## isolated Cu adatom on Cu(100) with in-surface Ag at a concentration of 1/4 ML
transition-state theory on PBEsol with r2SCAN+rVV10's prefactor results
remark: not checked against measurements; the added element's arrangement is assumed
rate per path of hopping in the easiest direction (25 °C): 33 s⁻¹
rate per path of hopping in the easiest direction (100 °C): 5800 s⁻¹
rate per path of hopping in the easiest direction (250 °C): 2.1e+06 s⁻¹
rate per path of hopping in the easiest direction (400 °C): 5.6e+07 s⁻¹

## W adatom on Mo(2 ML)/W(110), pseudomorphic
transition-state theory on PBEsol with r2SCAN+rVV10's prefactor results
remark: not checked against measurements; the added element's arrangement is assumed
rate per path of hopping in the easiest direction (25 °C): 0.35 s⁻¹
rate per path of hopping in the easiest direction (100 °C): 120 s⁻¹
rate per path of hopping in the easiest direction (250 °C): 98000 s⁻¹
rate per path of hopping in the easiest direction (400 °C): 4e+06 s⁻¹

## single Pd adatom on a pseudomorphic Pd overlayer one atomic layer thick on Ru(0001)
transition-state theory on PBEsol with r2SCAN+rVV10's prefactor results
remark: not checked against measurements; the added element's arrangement is assumed
rate per path of hopping in the easiest direction (25 °C): 4.3e+10 s⁻¹

## single Cu adatom on the Ta_0.75Sn_0.25 top layer of Ta(110)
transition-state theory on PBEsol with r2SCAN+rVV10's prefactor results
remark: not checked against measurements; the added element's arrangement is assumed
rate per path of hopping in the easiest direction (25 °C): 0.22 s⁻¹
rate per path of hopping in the easiest direction (100 °C): 88 s⁻¹
rate per path of hopping in the easiest direction (250 °C): 82000 s⁻¹
rate per path of hopping in the easiest direction (400 °C): 3.7e+06 s⁻¹

## a single Co adatom on Rh(100)
transition-state theory on RPBE with r2SCAN+rVV10's prefactor results
remark: the same calculation in r2SCAN+rVV10 missed its lab check on barriers
rate per path of hopping in the easiest direction (25 °C): 0.57 s⁻¹
rate per path of hopping in the easiest direction (100 °C): 220 s⁻¹
rate per path of hopping in the easiest direction (250 °C): 190000 s⁻¹
rate per path of hopping in the easiest direction (400 °C): 8e+06 s⁻¹

## single Ru adatom on diamond(111), with one H on each top C atom
transition-state theory on rev-vdW-DF2 results
remark: the same calculation in r2SCAN+rVV10 missed its lab check on barriers; it has partly or wholly broken a bond of the surface; assumes that the spin changes freely along the path; the prefactor is assumed, and may be tenfold off
rate per path of hopping in the easiest direction (25 °C): 2.7e+07 s⁻¹
rate per path of hopping in the easiest direction (100 °C): 4.1e+08 s⁻¹
rate per path of hopping in the easiest direction (250 °C): 9.6e+09 s⁻¹
rate per path of hopping in the easiest direction (400 °C): 5.9e+10 s⁻¹

## a single Ir adatom on Ir(111) with Pt in a quarter of its top layer
transition-state theory on RPBE with r2SCAN+rVV10's prefactor results
remark: not checked against measurements; the added element's arrangement is assumed
rate per path of hopping in the easiest direction (25 °C): 0.0043 s⁻¹
rate per path of hopping in the easiest direction (100 °C): 4.1 s⁻¹
rate per path of hopping in the easiest direction (250 °C): 9900 s⁻¹
rate per path of hopping in the easiest direction (400 °C): 750000 s⁻¹

## Cu monomer on a monolayer of Nb strained pseudomorphically to Mo(110)
transition-state theory on r2SCAN+rVV10 results
remark: not checked against measurements; the added element's arrangement is assumed
rate per path of hopping in the easiest direction (25 °C): 7e+07 s⁻¹
rate per path of hopping in the easiest direction (100 °C): 5e+08 s⁻¹
rate per path of hopping in the easiest direction (250 °C): 4.7e+09 s⁻¹
rate per path of hopping in the easiest direction (400 °C): 1.6e+10 s⁻¹

## adsorbed Ta monomer on the p(2×2) buckled-dimer phase of clean Si(100)
transition-state theory on r2SCAN+rVV10 results
remark: this method missed its lab check on barriers
rate per path of hopping in the easiest direction (25 °C): 4.2e-24 s⁻¹
rate per path of hopping in the easiest direction (100 °C): 7.4e-17 s⁻¹
rate per path of hopping in the easiest direction (250 °C): 1.4e-08 s⁻¹
rate per path of hopping in the easiest direction (400 °C): 0.00053 s⁻¹

## lone Cu adatom on TiN(111) with O filling all the sites that the next N layer would occupy
transition-state theory on rev-vdW-DF2 with r2SCAN+rVV10's prefactor results
remark: the same calculation in r2SCAN+rVV10 missed its lab check on barriers; an idealized termination
rate per path of hopping in the easiest direction (25 °C): 4.1e+10 s⁻¹
rate per path of hopping in the easiest direction (100 °C): 9e+10 s⁻¹

## individual Cl atom on the (0001) surface of Ti
transition-state theory on RPBE with PBEsol's prefactor results
remark: the same calculation in r2SCAN+rVV10 missed its lab check on barriers
rate per path of hopping in the easiest direction (25 °C): 1.8e+09 s⁻¹
rate per path of hopping in the easiest direction (100 °C): 8.1e+09 s⁻¹
rate per path of hopping in the easiest direction (250 °C): 4.6e+10 s⁻¹
rate per path of hopping in the easiest direction (400 °C): 1.2e+11 s⁻¹

## single Mo adatom on the Co_0.75Pt_0.25 top layer of Co(0001)
transition-state theory on RPBE results
remark: not checked against measurements; functionals disagree on its spin; the added element's arrangement is assumed
rate per path of hopping in the easiest direction (25 °C): 30 s⁻¹
rate per path of hopping in the easiest direction (100 °C): 5900 s⁻¹
rate per path of hopping in the easiest direction (250 °C): 2.5e+06 s⁻¹
rate per path of hopping in the easiest direction (400 °C): 7e+07 s⁻¹

## lone niobium adatom on monolayer MoS2
transition-state theory on rev-vdW-DF2 with r2SCAN+rVV10's prefactor results
remark: the same calculation in r2SCAN+rVV10 missed its lab check on barriers
rate per path of hopping in the easiest direction (25 °C): 0.74 s⁻¹
rate per path of hopping in the easiest direction (100 °C): 300 s⁻¹
rate per path of hopping in the easiest direction (250 °C): 270000 s⁻¹
rate per path of hopping in the easiest direction (400 °C): 1.2e+07 s⁻¹